Computed values

Task: estimate the r2SCAN+rVV10 result for the band of the antisymmetric Si-H stretch of SiH2 bonded to Cl and O (one mode per cell) at the reacting site after the step O-SiMe3* + SiH2Cl2 → O-SiH2Cl* + SiMe3Cl (earlier: SiMe3(NMe2) binds at O-H and loses NMe2 as HNMe2) on alpha-cristobalite SiO2 (101) surface carrying 4.9 × 10¹⁴ single silanols/cm² (slab model with a cell area of 1.6 nm²) (remark: such values missed their lab check in r2SCAN+rVV10; the product may have lower forms).
Answer: harmonic wavenumber 2272 cm-1, anharmonicity-corrected wavenumber (Morse model) 2194 cm-1 and harmonic wavenumber after deuteration (H → D) 1645 cm-1

Task: estimate the HSE06 at r2SCAN's lattice result for a tellurium atom occupying an arsenic lattice site next to a silicon atom occupying an arsenic lattice site in zincblende gallium monoarsenide (No. 216) (charge 0, Cs symmetry, local vibrational mode: the 3rd highest of 3, mainly a stretch of Ga-Si).
Answer: vibrational wavenumber in the harmonic approximation using a cell with 64 sites and a single k point 383 cm-1

Task: estimate the r2SCAN+rVV10 result for the band of the Ta-Cl stretch of Cl bonded to Ta (one mode per cell) at the reacting site after the step O-H* + TaCl5 → O-TaCl4* + HCl on OH-covered monoclinic HfO2(-111) (2.3 terminal OH nm⁻², 2.3 bridging OH nm⁻²) (slab model with a cell area of 1.3 nm²) (remark: such values missed their lab check in r2SCAN+rVV10; the product may have lower forms).
Answer: harmonic wavenumber 373 cm-1 and harmonic wavenumber after deuteration (H → D) 376 cm-1

Q: What does rev-vdW-DF2 give for the band of the O-H stretch of hydrogen-bonded OH bonded to two Zn (one mode per cell) at the reacting site after the step O-H* + AlMe3 → O-AlMe2* + CH4 on amorphous InGaZnO4 with 6.9 OH per nm² (1.2 nm² cell) (remark: such values missed their lab check in r2SCAN+rVV10; one small patch, and a learned potential made the glass; the product may have lower forms)?
A: The harmonic wavenumber is 3361 cm-1.

Task: estimate the PBEsol at r2SCAN's lattice result for a silicon atom occupying a zinc lattice site next to a sodium atom occupying a zinc lattice site in wurtzite zinc monoxide (charge +1, C1 symmetry, local vibrational mode: the highest of 4, mainly a stretch of O-Si) (remark: its lab check passed, but had no case like this).
Answer: harmonic wavenumber 872 cm-1

Task: estimate the RPBE at r2SCAN's lattice result for a lanthanum atom occupying an aluminum lattice site next to a carbon atom occupying an aluminum lattice site in alpha-aluminum(III) oxide (charge 0, C1 symmetry, local vibrational mode: the highest of 3) (remark: its lab check passed, but had no case like this).
Answer: harmonic wavenumber 1281 cm-1

Task: estimate the r2SCAN+rVV10 result for the band of the antisymmetric C-H stretch of CH3 bonded to Si (the lower in wavenumber of 2 such; one mode per cell) at the reacting site after the step SiMe3(NMe2) → SiMe3* + NMe2* on bare β-Si3N4(0001) (1.5 nm² cell) (remark: such values missed their lab check in r2SCAN+rVV10; the product may have lower forms).
Answer: harmonic wavenumber 3083 cm-1, anharmonicity-corrected wavenumber (Morse model) 2958 cm-1 and harmonic wavenumber after deuteration (H → D) 2278 cm-1

Q: What does r2SCAN+rVV10 give for the band of the in-plane vibration of H bonded to three Ru (the lower in wavenumber of 2 such; 3 modes per cell) at the reacting site after the step SiH3* → SiH2* + H* (earlier: SiH4 dissociates at its bond to H) on adsorbate-free Ru(0001) (slab model with a cell area of 1.0 nm²) (remark: such values missed their lab check in r2SCAN+rVV10; other bonds also changed, which the equation doesn't show; the product may have lower forms)?
A: The intensity-weighted mean harmonic frequency is 692 cm-1 and the harmonic wavenumber after deuteration (H → D) is 490 cm-1.

Task: estimate the RPBE at r2SCAN's lattice result for C on Si's site next to C on Si's site in 3C-SiC (F-43m) (3C polytype, charge +1, Cs symmetry, local vibrational mode: the 2nd highest of 5) (remark: may lie within the host's longitudinal optical band).
Answer: harmonic wavenumber 977 cm-1

Q: What does HSE06 at r2SCAN's lattice give for a hydrogen interstitial next to a nitrogen atom occupying an oxygen lattice site in hexagonal germanium(IV) oxide (charge +1, C1 symmetry, local vibrational mode: the highest of 3, mainly a stretch of N-H)?
A: The harmonic wavenumber is 3285 cm-1.

Task: estimate the r2SCAN+rVV10 result for the band of the antisymmetric W-F stretch of F bonded to Mo and W (the lower in wavenumber of 2 such; one mode per cell) at the reacting site before the step WF4* → WF3* + F* (earlier: WF6 dissociates at its bond to F, then the fragment gives F to the face) on bare Mo(110) (1.1 nm² cell) (remark: such values missed their lab check in r2SCAN+rVV10).
Answer: harmonic wavenumber 492 cm-1

Q: What does PBEsol give for the band of the Si-H stretch of SiH bonded to three Si (4 modes per cell) beside the reacting site before the step BCl3(g) → BCl2* + Cl* (at two bonded surface atoms (bare Si and bare Si)) on Si(110) with adsorbed H covering the rest of the surface (slab model with a cell area of 1.3 nm²)?
A: The intensity-weighted mean harmonic frequency is 2081 cm-1.